{"compound": "β-Si3N4(0001) with 6.0 NH2 and 6.0 NH per nm²", "system": "etch step (*N)HfF3 + H2O(g) → *NH + HfF3(OH)(g) (H2O breaking the last Hf-N back bond; once the site has reacted with 2 HF; Hf in place of the reacting Si atom; the site also has a dative bond to *NH2), 1.50 nm² cell", "method": "RPBE//r²SCAN+rVV10", "remark": "not checked against measurements", "binding energy of the reactant to the surface (negative if bound) [eV]": -0.01, "energy of the separated products relative to the separated reactants [eV]": 0.01, "energy of reaction from infinitely separated reactants to surface-bound products prior to desorption [eV]": -0.31, "desorption energy E_des of the volatile product [eV]": 0.32}
{"compound": "clean (001) surface of germanium with 2×1 periodicity", "system": "reaction GeCl2(g) → GeCl2* (addition to dangling bonds; the Ge atom bridges the two sites) at neighbouring atoms of two dimers in one row (bare Ge and bare Ge), slab model with a 2.56 nm² lateral cell", "method": "HSE06-D3(BJ)//r²SCAN+rVV10", "remark": "not checked against measurements; one of the step's bonds has already formed", "binding energy before reaction (negative if bound) [eV]": -1.07}
{"compound": "slab of Si(111) whose top-layer atoms are each capped with one H", "system": "etch step (*Si)SiH(OH)2 + HCl(g) → *SiH + SiHCl(OH)2(g) (HCl breaking the last Si-Si back bond), simulation box with 1.15 nm² in-plane area", "method": "RPBE//r²SCAN+rVV10", "remark": "not checked against measurements", "binding energy of the reactant to the surface (negative if bound) [eV]": -0.05, "energy of the separated products relative to the separated reactants [eV]": -1.08, "energy of reaction from infinitely separated reactants to surface-bound products prior to desorption [eV]": -1.00, "desorption energy E_des of the volatile product [eV]": -0.08}
{"compound": "GaN(10-10) surface without adsorbates", "system": "reaction In(CH3)3(g) → In(CH3)2* + CH3* (dissociative adsorption; In(CH3)2 goes to the N atom and CH3 to the Ga atom) at two bonded surface atoms (bare Ga and bare N), slab model with a 1.32 nm² lateral cell", "method": "r²SCAN+rVV10", "remark": "not checked against measurements", "binding energy before reaction (negative if bound) [eV]": -1.82, "energy change on going from the separated reactants to the product [eV]": -2.67}